At the PBEsol level, the neutral Ti vacancy (next to 4 C and 2 O) in orthorhombic Ti4C3O in Cmmm (32-atom cell, μ_i = μ_i(pure element)) shows a formation energy E_f of 5.33 eV.
At the r²SCAN level, the neutral Ce vacancy in hexagonal BaCeN2 in P63/mmc (32-atom cell, μ_i = μ_i(pure element)) (remark: doubtful: it includes the strain energy of another functional's geometry) shows a formation energy E_f of 10.17 eV.
At the MS-B86bl level, the neutral Ir vacancy in tetragonal ScIrCoB2 in I-4m2 (25-atom cell, μ_i = μ_i(pure element)) (remark: doubtful: it includes the strain energy of another functional's geometry) shows a formation energy E_f of 3.48 eV.
At the r²SCAN level, a neutral Sc vacancy in ScTiCu4Al2 in P4/mmm (32-atom cell, from the pure elements) shows a formation energy E_f of 2.77 eV.
According to SCAN+rVV10, neutral antisite Pt on the Pd sublattice (5-fold site) in tetragonal Ca2PtPd3Si4 in P-4m2 (40-atom cell, μ_i = μ_i(pure element)) (remark: doubtful: it includes the strain energy of another functional's geometry) has a formation energy E_f of -0.98 eV.
At the WC level, the neutral Ga vacancy (next to 1 As and 3 P) in monoclinic In2GaP2As in Pm (24-atom cell, μ_i = μ_i(pure element)) (remark: doubtful: it includes the strain energy of another functional's geometry) shows a formation energy E_f of 3.83 eV.
At the optB86b-vdW level, neutral antisite Sn on the Zn sublattice (site 1 of 2) in tetragonal Zn2SnSiN4 in I-4 (40-atom cell, μ_i = μ_i(pure element)) (remark: doubtful: it includes the strain energy of another functional's geometry) shows a formation energy E_f of 3.39 eV.
According to HSE06, neutral antisite B on the As sublattice in orthorhombic B8N3P4As in Pmm2 (64-atom cell, μ_i = μ_i(pure element)) (remark: doubtful: it includes the strain energy of another functional's geometry) has a formation energy E_f of 0.65 eV.
According to r2SCAN+SOC, neutral antisite Ir on the Ti sublattice in hexagonal Ti3Ir2Zn3 in P-62m (24-atom cell, μ_i = μ_i(pure element)) (remark: doubtful: it includes the strain energy of another functional's geometry) has a formation energy E_f of 1.06 eV.
At the optPBE-vdW level, the neutral O vacancy in trigonal BaInTeO6 in P312 (27-atom cell, μ_i = μ_i(pure element)) shows a formation energy E_f of -0.36 eV.
According to vdW-DF-C09, neutral antisite Ni on the Zn sublattice in monoclinic Zr3Ir2NiZn2Ga in Cm (27-atom cell, μ_i = μ_i(pure element)) (remark: doubtful: it includes the strain energy of another functional's geometry) has a formation energy E_f of 0.63 eV.
According to r2SCAN+SOC, neutral antisite Cu on the Pd sublattice (next to 2 Bi, 2 Cu and 8 Pd) in tetragonal Pd6CuBi in P4/mmm (32-atom cell, μ_i = μ_i(pure element)) (remark: doubtful: it includes the strain energy of another functional's geometry) has a formation energy E_f of 0.08 eV.
At the PBEsol level, a neutral Ru-on-Pt antisite in Ru2CoPtAl4 in Cmmm (32-atom cell, from the pure elements) shows a formation energy E_f of 0.98 eV.
According to r2SCAN+D3(BJ), a neutral Mg interstitial in Mg3CdZn2O6 in C222 (24-atom cell, from the pure elements) has a formation energy E_f of 2.28 eV.
At the PET-OMat-S (machine-learned potential) level, a neutral Ta vacancy (site 5 of 8) in Ta11Mo5 in Pm (32-atom cell, Ta-rich) shows a formation energy E_f of 2.93 eV.
According to MACE-MPA-0 (machine-learned potential), a neutral Li interstitial in rock-salt SnSe in Fm-3m (32-atom cell, Sn-rich) has a formation energy E_f of -0.71 eV.
According to PBEsol, the neutral Mg vacancy (site 1 of 3) in monoclinic Mg3Cd2Zn3O8 in Cm (32-atom cell, μ_i = μ_i(pure element)) has a formation energy E_f of 8.30 eV.
According to r2SCAN+D3(BJ), the neutral Mg vacancy (site 1 of 2) in rhombohedral Mg2PtGaO6 in R3 (40-atom cell, μ_i = μ_i(pure element)) has a formation energy E_f of 8.65 eV.
According to PBEsol, the neutral Y vacancy in monoclinic YAu6Al in C2/m (32-atom cell, μ_i = μ_i(pure element)) has a formation energy E_f of 3.38 eV.
According to SevenNet-0 (machine-learned potential), the neutral Sr vacancy in tetragonal SrNi2Si2 in I4/mmm (25-atom cell, μ_i = μ_i(pure element)) has a formation energy E_f of 2.69 eV.
According to optB88-vdW, neutral antisite Ta on the Mo sublattice in orthorhombic TaMoS2Se2 in Pmc21 (24-atom cell, μ_i = μ_i(pure element)) (remark: doubtful: it includes the strain energy of another functional's geometry) has a formation energy E_f of -0.42 eV.
At the PBEsol level, the neutral Sn vacancy (site 3 of 3) in orthorhombic Sn3Ge7 in Imm2 (30-atom supercell, Sn-rich conditions) shows a formation energy E_f of 2.23 eV.
At the HSE06 level, neutral C at an interstitial site in tetragonal TiCu2Ge in P4/mmm (32-atom cell, μ_i = μ_i(pure element)) (remark: doubtful: it includes the strain energy of another functional's geometry) shows a formation energy E_f of 0.49 eV.
At the HSE06 level, neutral H at an interstitial site in monoclinic Pd2SnTe3Se3 in Cm (27-atom cell, μ_i = μ_i(pure element)) (remark: doubtful: it includes the strain energy of another functional's geometry) shows a formation energy E_f of 0.49 eV.
According to LDA, a neutral Pb vacancy (next to 2 S and 4 Te) in Pb6STe5 in P-1 (24-atom cell, from the pure elements) (remark: doubtful: it includes the strain energy of another functional's geometry) has a formation energy E_f of 2.33 eV.
At the HSE06 level, the neutral As vacancy in monoclinic Al5P3As2 in C2 (30-atom cell, μ_i = μ_i(pure element)) shows a formation energy E_f of 4.63 eV.
According to PBEsol, the neutral Sr vacancy (12-fold site) in cubic Sr4Zn in Pm-3m (35-atom supercell, Sr-rich conditions) has a formation energy E_f of 0.71 eV.
According to HSE06, a neutral Nb vacancy in NbTi2Si3C6 in P3m1 (48-atom cell, from the pure elements) (remark: doubtful: it includes the strain energy of another functional's geometry) has a formation energy E_f of 4.12 eV.
According to SCAN+rVV10, neutral C at an interstitial site in cubic RhPd3 in Pm-3m (32-atom supercell, Pd-rich conditions) (remark: doubtful: it includes the strain energy of another functional's geometry) has a formation energy E_f of 0.34 eV.
According to GAM, neutral interstitial I in orthorhombic Cs4ClI3 in Cmmm (32-atom cell, μ_i = μ_i(pure element)) (remark: doubtful: it includes the strain energy of another functional's geometry) has a formation energy E_f of 0.64 eV.
At the BEEF-vdW level, the neutral Sb vacancy (4-fold site) in tetragonal Ca2Pd4InSb3 in P-4m2 (30-atom cell, μ_i = μ_i(pure element)) (remark: doubtful: it includes the strain energy of another functional's geometry) shows a formation energy E_f of 1.29 eV.
According to HSE06, neutral antisite Mg on the La sublattice (site 1 of 5) in tetragonal MgLa12Al3 in P4/mmm (32-atom cell, μ_i = μ_i(pure element)) (remark: doubtful: it includes the strain energy of another functional's geometry) has a formation energy E_f of -0.25 eV.